First-principles data

* ordered Cd0.2Zn0.8Se [R3m, rhombohedral], (11-20)-oriented surface, 4.1 Å slab: PBE surface energy σ 0.2 J m⁻²